First-principles data

Mg2SiO4 (P-3m1), Na substituting for Mg (site 1 of 2), 1 in 12 by DD-r2SCANH => computed energy gap between occupied and unoccupied states 0.000 eV, net spin magnetisation per cell 1 Bohr magnetons, largest on-site spin moment 0.065 Bohr magnetons
MgNi2IrO6 (R3, no. 146), neutral vacancy on the Ni sublattice (V_Ni) (site 2 of 2), 40-atom host supercell by DFT (r2SCAN) (remark: doubtful) => computed energy gap between occupied and unoccupied states 0.000 eV
RbZn4As3 (P4/mmm), Sn substituting for As (8-fold site), 1 in 12 by DFT (LDA) => computed energy gap between occupied and unoccupied states 0.000 eV
Cs2PoBr6 (Fm-3m), neutral Br vacancy, 36-atom cell by HISS => computed energy gap between occupied and unoccupied states 1.740 eV, net spin magnetisation per cell 1 Bohr magnetons, largest on-site spin moment 0.381 Bohr magnetons
ordered Zr0.25Ti0.75Se2, free-standing 2D crystal by DFT-PBEsol => computed energy gap between occupied and unoccupied states 0.000 eV
Nb2FePtSn2 (I-42d, no. 122), neutral vacancy on the Nb sublattice (V_Nb), 24-atom host supercell by DFT (r2SCAN) => computed energy gap between occupied and unoccupied states 0.000 eV
Pb4Sn4S7Se (Pm, no. 6) by optB88-vdW => computed energy gap between occupied and unoccupied states 0.040 eV
InSb2O4Br (P4/mmm), neutral O vacancy, 32-atom cell by hybrid DFT (HSE06) => computed energy gap between occupied and unoccupied states 1.008 eV
Ba2TiSnO6 (Amm2, no. 38), neutral Cu in an interstitial position (Cu_i), 30-atom host supercell by hybrid DFT (HSE06) => computed energy gap between occupied and unoccupied states 0.000 eV
La2CoAlO6 (R-3, no. 148) by DD-r2SCANH => computed energy gap between occupied and unoccupied states 4.436 eV
CdZn6Se3Te4 (R3m, no. 160), neutral vacancy on the Te sublattice (V_Te) (site 4 of 4), 42-atom host supercell by r2SCAN+SOC => computed energy gap between occupied and unoccupied states 0.095 eV
2H-YCuO2 (P63/mmc, no. 194), vanadium on the Cu site, site fraction 1/8 by DD-RSH-CAM => computed energy gap between occupied and unoccupied states 1.911 eV, net spin magnetisation per cell 2 Bohr magnetons, largest on-site spin moment 1.633 Bohr magnetons
Si3Ge2Sn (Pm, no. 6), neutral vacancy on the Sn sublattice (V_Sn) (next to 1 Ge and 3 Si), 24-atom host supercell by rMS-RPBEl => computed energy gap between occupied and unoccupied states 0.000 eV
Cd2Sn2AsSb3 (C2, no. 5), neutral He in an interstitial position (He_i), 32-atom host supercell by HSE12s => computed energy gap between occupied and unoccupied states 0.133 eV
BaInSb (Pnma) by hybrid DFT (HSE06) => computed energy gap between occupied and unoccupied states 0.000 eV
MgSn4Te5 (C2/m, no. 12), neutral vacancy on the Te sublattice (V_Te) (site 2 of 3), 30-atom host supercell by DFT (LDA) => computed energy gap between occupied and unoccupied states 0.000 eV
Cu2HgSiS4 (Pmn21, no. 31), Cr on the Hg site (Cr_Hg), site fraction 1/4 by hybrid DFT (HSE06) => computed energy gap between occupied and unoccupied states 1.537 eV, net spin magnetisation per cell 4 Bohr magnetons, largest on-site spin moment 3.561 Bohr magnetons
HgGa4Sb4Te (R3m), As substituting for Sb (site 3 of 4), 1 in 16 by optB88-vdW => computed energy gap between occupied and unoccupied states 0.000 eV
InSbTe2 (R-3m), Bi substituting for Te, 12.5% Bi by DFT (LDA) => computed energy gap between occupied and unoccupied states 0.000 eV
Mn2Cr3FeO8 (R-3m, no. 166), neutral vacancy on the O sublattice (V_O) (next to 3 Cr and 1 Mn), 28-atom host supercell by r2SCANh => computed energy gap between occupied and unoccupied states 1.231 eV, net spin magnetisation per cell 8 Bohr magnetons, largest on-site spin moment 4.240 Bohr magnetons
Ba2ZnAs2 (C2/c, no. 15), Au on the Zn site (Au_Zn), site fraction 1/6 by hybrid DFT (HSE06) => computed energy gap between occupied and unoccupied states 0.000 eV
Ga3AlAs2Sb2 (Cmm2, no. 35), neutral antisite Al on the As sublattice (Al_As), 32-atom host supercell by r2SCAN+D3(BJ)-ATM => computed energy gap between occupied and unoccupied states 0.000 eV
Hg6SSe5 (Cm, no. 8), neutral interstitial Se (Se_i), 24-atom host supercell by mBEEF => computed energy gap between occupied and unoccupied states 0.000 eV
2H-tungsten ditelluride (P63/mmc, no. 194), Se on the W site (Se_W), dopant: Se, 25% by hybrid DFT (HSE06) => computed energy gap between occupied and unoccupied states 0.000 eV